DFT results

formula & space group & system & method & remark & result \\
\hline
orthorhombic CuAsSe₂ & Pnma, no. 62 & Mn replacing Cu, 12.5% Mn & B3PW91 & doubtful: the moment doesn't fit the electron count, so bands are partly filled on this k-mesh & calculated energy separation between the highest filled and lowest empty states 0.000 eV; total spin moment per cell 5 μB; largest on-site spin moment 4.373 μB \\
alpha-Ga2O3 & R-3c & Pd substituting for Ga, 1 in 16 & GGA-PBEsol & - & calculated energy separation between the highest filled and lowest empty states 0.539 eV \\
triclinic Ta₃Nb₃AsP₅ & P1, no. 1 & Hf replacing Ta (next to 4 As and 2 P), 1 in 12 & rev-vdW-DF2 & - & calculated energy separation between the highest filled and lowest empty states 0.000 eV \\
Ag2HgSnS2Te2 & C2 & Bi substituting for S, 1 in 8 & HSE & - & calculated energy separation between the highest filled and lowest empty states 0.000 eV \\